Calculated properties

rev-vdW-DF2//r2SCAN+rVV10 gives the reaction O-H* + AlEt3 → O-AlEt2* + C2H6 (first ligand exchange) on hydroxylated m-HfO2(001) (7.6 bridging OH nm⁻²) (1.06 nm² cell) (remark: r2SCAN+rVV10 missed its lab check on barriers) an activation barrier (from the adsorbed state) of 0.23 eV, a transition-state energy (relative to the separated reactants) of -1.42 eV, a reverse barrier (from the adsorbed products) of 1.02 eV and an overall barrier (largest rise from any state to a later one, desorption included) of 0.23 eV.

r2SCAN+rVV10 gives the Mo(110)/w-Al0.67Sc0.33N(0001)/Mo(110) capacitor in short circuit (8 cation planes thick, ordered alloy with zigzag chains of the rarer cation, bcc Mo strained to fit the film, abrupt single-domain model, with 1/3 N removed and 1/3 O added for each outermost cation at its top interface, polarized toward the top interface) (remark: the same calculation in HSE06 missed its lab check) an electron barrier (interface that the polarization points away from) of 1.01 eV, an electron barrier (interface that the polarization points toward) of 0.86 eV, a hole barrier (interface that the polarization points away from) of 2.27 eV and a hole barrier (interface that the polarization points toward) of 2.42 eV.

HSE06 predicts that polar orthorhombic (Pca21) ZrO2 with V on 6.25% of the cation sites and N on 3.12% of the anion sites (stress-free, one quasi-random Zr30V2O62N2 cell, single domain, axis 1 the long one and 3 along the polarization as counted from fluorite) (remark: not checked against measurements; functionals disagree widely) has a piezoelectric constant e33 of -1.46 C/m².

LAK on r2SCAN geometries gives an In atom (neighbours O at 2.11, 2.12, 2.14, 2.16 and 2.36 Å; nearest metal Ga at 2.98 Å; 2.35 Å from the defect) at an O vacancy with one H 2.3 Å away (charge 0; as H on metal; the missing O was bonded to 4 In; the metals nearest to the vacant site are In at 1.9 Å, In at 2.3 Å, In at 2.6 Å, In at 2.8 Å and In at 3.5 Å) in a-In–Ga–Zn–O with cation ratio In:Ga:Zn = 2:1:1 (remark: a learned potential made the glass; this form is never the stable one in HSE06) a net s spin on the atom (in its PAW sphere) of 0.005 electrons, a net p spin on the atom (in its PAW sphere) of 0.008 electrons and a net d spin on the atom (in its PAW sphere) of 0.005 electrons.

LC-ωPBE-D3(BJ)/SMD//B3LYP-D4 with no outer waters gives the aqueous conversion of [Ce(C4H2O4)(H2O)8]⁺ (capped square antiprismatic, doublet, ligand bound by 1 carboxyl O) to [Ce(C4H2O4)(H2O)7]⁺ (dodecahedral, doublet, ligand bound by 1 carboxyl O) (balanced by liquid water; ligand, in any protonation state: maleate) (remark: not checked against measurements) a standard Gibbs energy change at 25 °C of -12.2 kJ/mol.

HSE06 gives substitutional iridium on the zinc site in zinc oxide (charge +2, spin 1/2, about Cs symmetry, nucleus: O with 3 Zn at 2.01 to 2.03 Å and 1 Ir at 2.07 Å, 2.07 Å from the atom with the most spin) (remark: sensitive to the k-mesh) a quadrupole coupling eQVzz/h of ¹⁷O of -4.53 MHz, a field-gradient asymmetry η of 0.04, a net spin on the atom (in its Voronoi cell) of 0.010 electrons and a net p spin on the atom (in its PAW sphere) of 0.004 electrons.

HSE06 predicts that C on Al's site next to F on O's site in alpha-Al2O3 in R-3c (charge +1, spin 1/2, about C1 symmetry, nucleus: O with 1 C at 1.40 Å and 3 Al at 1.98 to 2.19 Å, 1.4 Å from the atom with the most spin) has a principal ¹⁷O hyperfine value (smallest in size) of -1.82 MHz, a principal ¹⁷O hyperfine value (middle in size) of -4.68 MHz, a principal ¹⁷O hyperfine value (largest in size) of -42.9 MHz and a core-polarization part of the isotropic ¹⁷O hyperfine coupling of 7.76 MHz.

transition-state theory on PBEsol with r2SCAN+rVV10's prefactor gives Al/Al(111), single adatom at a B-type step with alternating Al and W edge atoms (remark: the same calculation in r2SCAN+rVV10 missed its lab check on barriers; the added element's arrangement is assumed; only a scale, as the barrier is under 3 kT) a rate per path of descending the step by a hop (100 °C) of 1.9e+11 s⁻¹, a rate per path of descending the step by a hop (250 °C) of 4.1e+11 s⁻¹ and a rate per path of descending the step by a hop (400 °C) of 6.2e+11 s⁻¹.

TASK on r2SCAN geometries gives Sn-substituted GaSb (F-43m, 3.12% Sn occupancy on the Ga site, 5.5×10²⁰ cm⁻³) (periodic array of neutral dopants, at the undoped r2SCAN+rVV10 lattice, no spin-orbit coupling) (remark: not checked against measurements) a band velocity relative to the undoped band's (corrected for the array's band folding, at the Fermi surface) of 0.96, a spectral weight kept by the unfolded band (at the Fermi surface) of 82 %, a share of the band on Sn (at the Fermi surface) of 6.8 % and a share of the band on the replaced atom before doping (at the Fermi surface) of 1.5 %.

DD-r2SCAN gives an interstitial iron atom in gallium nitride (net spin 5 μB at charge +3 and 4 μB at charge +2) (remark: such barriers missed their lab check, and real ones can be far lower) a classical capture barrier from the configuration-coordinate curves (hole capture at charge +2) of 0.01 eV and a Marcus capture barrier (hole capture at charge +2) of 0.00 eV.

HSE06 predicts that a V_O complex with 2 N replacing 2 neighboring O, near the a-HfO2/a-InGa3Zn2O8 interface (0.2 Å into the amorphous HfO2 from interface 1) (remark: one site in one model; this method missed its lab check) has an isotropic N-14 hyperfine coupling of the atom with the most spin (charge state +5) of 18.6 MHz.

HSE06 predicts that F_O in amorphous Ga-Zn oxide (Ga:Zn = 1:5) (at an O site originally bonded to Ga at 1.84 Å, Zn at 1.96 Å, Zn at 2.06 Å, Zn at 2.15 Å) (remark: a learned potential made the glass; not checked against measurements; one site in one model) has a Fermi level, counted upwards from the conduction band minimum, at which the ion takes two electrons and parts into a neutral O vacancy and a distant ion (charge +1) of -0.03 eV.

r2SCAN ΔSCF on HSE06 geometries gives an added Cl atom (bonded to 3 In at 2.57 to 2.67 Å; 1.5 Å into the amorphous InGaZnO4 from the interface) at an O vacancy with added Cl (charge +1; 1.5 Å into the amorphous InGaZnO4 from the interface) in a stack of SiO2 on InGaZnO4 (both amorphous) (remark: atoms' shifts narrowly missed their lab check; one small model of the interface) a core-level Cl 2p3/2 binding energy (from the valence band maximum of amorphous InGaZnO4, calibrated to one measured line) of 198.49 eV.

transition-state theory on HSE06-D3(BJ)//r2SCAN+rVV10 with a ωB97M-V cluster correction predicts that the etch step (*O)SiF3 + H(g) → *O• + SiHF3(g) (H• breaking the last Si-O back bond, from the Si side; once the site has reacted with 1 HF) on α-quartz SiO2(0001) with 9.7 geminal silanols per nm² (1.44 nm² cell) (remark: r2SCAN+rVV10 missed its lab check on barriers; a lower path may exist; semilocal DFT tends to lower or remove radicals' barriers; the products lie above the transition state) has a log10 of the rate of crossing the barrier in s⁻¹ (from the gas at 1 Torr, per free site, 25 °C) of -29.1, a log10 of the rate of crossing the barrier in s⁻¹ (from the gas at 1 Torr, per free site, 250 °C) of -14.5 and a log10 of the rate of crossing the barrier in s⁻¹ (from the gas at 1 Torr, per free site, 600 °C) of -6.7.

TASK on r2SCAN+rVV10 geometries predicts that a shorted metal-ferroelectric-metal structure of Pca2_1 ZrO2(001) with Ti-terminated TiN(111) as top and bottom electrodes (8 cation planes thick, rock-salt TiN strained to fit the film, abrupt single-domain model, polarization counted from cubic fluorite, with 1/2 O added for each outermost cation at its top interface, at the bottom electrode) (remark: the same calculation in r2SCAN+rVV10 missed its lab check; a band edge is near the Fermi level in r2SCAN+rVV10, so carriers may spill into the film; electrons in the film probably pin an interface's barrier; includes any change in the interface's bonding) has a change in the electron barrier on polarization switching (pointing away from the electrode minus toward it) of 0.96 eV.

HSE06-D3(BJ)//r2SCAN+rVV10 gives the etch step (*Ge)(*GeH)GeF2 + HF(g) + H2O(g) → (*GeH)GeF3 + *GeH + H2O(g) (HF breaking the Ge-Ge back bond, with H2O as the proton's relay; once the site has reacted with 1 HF) on Ge(110), with one H on each top Ge atom (1.36 nm² cell) (remark: not checked against measurements) a co-adsorption energy of both molecules before reaction (negative if bound) of -0.94 eV and a reaction energy (from the separated reactants to the separated products, at the best site found) of -0.44 eV.